First-principles data

Formula & Theory & Calculated energy band gap [eV] & measured \\
\hline
gallium phosphide & GW (G0W0@PBE) & 2.11 & band gap = 2.26 eV (zinc blende, indirect) \\